Simulation summary

- SnCuSb2(110) slab (I-42d, tetragonal), film 10.9 angstroms in thickness: HLE17 near-Fermi-level density of states (DOS, window half-width ≈ 0.2 eV) 0.388 states/eV per atom
- ScNb2Si2 (P4/mbm), (100) surface, 10.3 Å film: DFT (PBEsol) near-Fermi-level density of states (DOS, window half-width ≈ 0.2 eV) 0.852 states/eV per atom
- ZnPtIrZr (I-4m2, tetragonal): DFT-LDA near-Fermi-level density of states (DOS, window half-width ≈ 0.2 eV) 0.313 states/eV per atom, mean magnitude of the group velocity on the Fermi surface 7.203 10⁵ m/s
- SrNi4Sn2 (I4/mcm), (101) surface, 5.5 Å film: DFT (PBEsol) near-Fermi-level density of states (DOS, window half-width ≈ 0.2 eV) 0.843 states/eV per atom